Simulation summary

According to r2SCAN on r2SCAN+rVV10 geometries, an O atom (bonded to C and Sn, and to Cu of the surface; one of 2 alike) of intact adsorbed Sn(OMe)4 on bare Cu(111) surface (coverage 1.14 per nm²) (remark: partly dissociated, with a bond stretched by over 18%) has a Bader charge of O (ground state) of -1.18 e, a Bader charge of O (with the core hole, counting its charge) of -0.74 e, an adsorbate's gain of Bader electrons with the core hole (which overstates the charge transfer) of 0.58 and a range of the initial-state O 1s shifts over the like atoms (highest less lowest) of 0.21 eV.

According to DFT (r2SCAN), a Ta_Zr-Sr_Zr pair in monoclinic zirconia (P21/c) (charge -1, atom: O with 1 Ta at 1.95 Å, 1 Zr at 2.00 Å and 1 Sr at 2.29 Å, 2.0 Å from the defect) has a Bader charge of O (ground state) of -1.25 e and a change in the Bader charge of O (from the perfect crystal) of 0.05 e.

At the r2SCAN on r2SCAN+rVV10 geometries level, a surface O atom (bonded to H and 2 Hf; 0.1 Å above the adsorbate-free surface's top heavy atom) beside reacted benzotriazole (split into C6H4N3 (on Hf) and H (on O)) on clean (-111)-oriented monoclinic HfO2 surface (coverage 0.76 per nm²) (remark: other products may be lower) shows a Bader charge of O (ground state) of -1.29 e and a Bader charge of O (with the core hole, counting its charge) of -0.96 e.

At the r2SCAN on r2SCAN+rVV10 geometries level, an O atom (bonded to O, and to In of the surface) of intact adsorbed O2 on InP(110) (clean surface) (coverage 0.68 per nm²) (remark: a bond of the surface opens) shows a Bader charge of O (ground state) of -0.73 e.

At the r2SCAN on r2SCAN+rVV10 geometries level, a surface O atom (bonded to 2 Ti, and to Hf of the adsorbate; level with the adsorbate-free surface's top heavy atom; one of 2 alike) beside intact adsorbed HfCl4 on clean anatase TiO2(101) surface (coverage 0.86 per nm²) shows a Bader charge of O (ground state) of -1.20 e and a Bader charge of O (with the core hole, counting its charge) of -0.77 e.

At the r2SCAN on r2SCAN+rVV10 geometries level, an O atom (in HO2; bonded to H and O) of reacted O2 (turned into HO2 (with H from the slab, on Si)) on α-cristobalite SiO2(101) surface carrying 4.9 Si-H per nm² (coverage 0.61 per nm²) (remark: other products may be lower) shows a Bader charge of O (ground state) of -0.64 e.

According to DFT (r2SCAN), a H_i-Y_Al pair in corundum (alumina) (charge +1) has a Bader charge of O (one atom 1.0 Å from the defect's centre) of -1.55 e, a Bader charge of O (one atom 1.9 Å from the defect's centre) of -1.62 e, a Bader charge of Al (mean over 2 atoms 2.1 Å from the defect's centre) of 2.50 e, a Bader charge of O (one atom 2.3 Å from the defect's centre) of -1.60 e, a Bader charge of O (one atom 2.4 Å from the defect's centre) of -1.63 e and a Bader charge of O (one atom 2.6 Å from the defect's centre) of -1.67 e.

At the r2SCAN on r2SCAN+rVV10 geometries level, an O atom (bonded to C; one of 3 alike) of intact adsorbed W(CO)6 on bare W(110) (coverage 0.88 per nm²) (remark: partly dissociated, with a bond stretched by over 18%; at best metastable, as a reacted form is lower; a charge-transfer final state, so the main line may lie higher) shows a Bader charge of O (with the core hole, counting its charge) of -0.71 e and an adsorbate's gain of Bader electrons with the core hole (which overstates the charge transfer) of 0.86.